Ga2AlN2As (P3m1), 6 GPa | DFT (r2SCAN) | D(E) averaged from about 0.4 eV below to about 0.4 eV above EF 0.107 states/eV per atom
BiTeF (P6_3mc), (0001) in-plane biaxial strain of +1% | DFT (PBEsol) (remark: without LO-TO splitting) | highest-frequency Γ mode without LO–TO splitting 206 cm^-1
TiMoGe (P4/nmm) | r2SCAN+SOC | volume per atom 15.4 Å3/atom
alpha-VIr (Cmmm), -1.5% uniaxial strain along [100] | PBEsol+SOC (remark: doubtful: the average over energy may be far from the value at the Fermi level itself, and can even change the other way) | D(E) averaged from about 0.2 eV below to about 0.2 eV above EF 0.678 states/eV per atom
Cd3Mg2Te5 (I-4m2) | PET-OMAD-S (machine-learned potential) | volume per atom 33.9 Å3/atom
TiReSi (P-62m) | DFT (r2SCAN) | formation energy -0.80 eV/atom
LuYBi2 (C2/m) | HISS | D(E) averaged from about 0.4 eV below to about 0.4 eV above EF 0.086 states/eV per atom
CaPtCN (P4/nmm), keeping the CaNiCN lattice | HISS | calculated energy band gap 0.00 eV
Mg2H2O3 (P-3m1) | DD-r2SCANH | calculated smallest direct gap 8.097 eV
BaCdOPo (P6_3mc) | vdW-DF2 | formation energy -1.67 eV/atom
SrAl4S7 (C2/c), uniaxial strain ε = -2% along [010] | DFT (r2SCAN) | volume per atom 24.1 Å3/atom
TlInTi2O7 (C2) | N12 | directional harmonic mean hole mass ⟨1/mh*⟩⁻¹ 1.376 m0